Simulation summary

[LDA] TaGeC2 in P63mc (remark: doubtful): density of states within about 0.2 eV of the Fermi level = 0.344 states/eV per atom
[PBEsol] Y₄BiAsO₄ in C2/m, [010] axis strained uniaxially by -4.5%: density of states within about 0.2 eV of the Fermi level = 0.134 states/eV per atom, energy relative to the unstrained cell = 11.62 meV/atom, uniaxial stress, positive in tension = -4.152 GPa
[r2SCAN] PbSi4CGe4 in Imm2, +3% biaxial strain in the (001) plane: density of states within about 0.2 eV of the Fermi level = 0.112 states/eV per atom, energy relative to the unstrained cell = 15.77 meV/atom, mean in-plane stress, positive in tension = 4.022 GPa
[PBE] CsCl-type PdCu (remark: doubtful): density of states within about 0.2 eV of the Fermi level = 0.680 states/eV per atom
[PBEsol] LiRhCuBi in F4̄3m: density of states within about 0.2 eV of the Fermi level = 0.589 states/eV per atom, mean Fermi velocity = 5.294 10⁵ m/s
[PBE] LaCoAgSi₂ in I4̄m2: density of states within about 0.2 eV of the Fermi level = 0.716 states/eV per atom, spin polarisation near the Fermi level = -42.59 %, largest spin moment on one atom = 1.035 μB
[LAK] PtNi₃Al₄ in Cmmm: density of states within about 0.2 eV of the Fermi level = 0.394 states/eV per atom
[SCAN] InVP₂Br₂ in P6̄m2, same cell size and shape as InVP₂I₂: density of states within about 0.2 eV of the Fermi level = 0.672 states/eV per atom